First-principles data

According to r²SCAN, Sr2Pt2In3Sn (Cm) has a resistivity times mean free path along worst axis of 24.3 ×10⁻¹⁶ Ω m².
At the r²SCAN level, MgInGa14 (Amm2) shows a resistivity times mean free path along worst axis of 12.7 ×10⁻¹⁶ Ω m².
At the r²SCAN level, ScMgIr (No. 189) shows a resistivity times mean free path along worst axis of 19.6 ×10⁻¹⁶ Ω m².
At the r²SCAN level, MnNiPtAl (No. 119) shows a resistivity times mean free path along worst axis of 15.7 ×10⁻¹⁶ Ω m² and a spin polarisation of current of 47 %.
At the r²SCAN level, La3Pt2Ga3 (No. 63) shows a resistivity times mean free path along worst axis of 35.3 ×10⁻¹⁶ Ω m².
At the r²SCAN level, La8AuGa2 (No. 12) shows a resistivity times mean free path along worst axis of 40.5 ×10⁻¹⁶ Ω m².
According to r²SCAN, FeTi6S12 (No. 12) has a resistivity times mean free path along worst axis of 103 ×10⁻¹⁶ Ω m² and a spin polarisation of current of -15 %.
At the r²SCAN level, Ca2Ni5Cu5 (No. 47) shows a resistivity times mean free path along worst axis of 23.7 ×10⁻¹⁶ Ω m².
At the r²SCAN level, MgCu2Al5 (No. 71) shows a resistivity times mean free path along worst axis of 15.1 ×10⁻¹⁶ Ω m².
According to r²SCAN, Rh2Ge3 (No. 12) has a resistivity times mean free path along worst axis of 31.0 ×10⁻¹⁶ Ω m².
At the r²SCAN level, LaAg2F6 (C2/m) shows a resistivity times mean free path along worst axis of 227 ×10⁻¹⁶ Ω m² and a spin polarisation of current of -100 %.
According to r²SCAN, ScTiMo2C3 (No. 8) has a resistivity times mean free path along worst axis of 18.1 ×10⁻¹⁶ Ω m².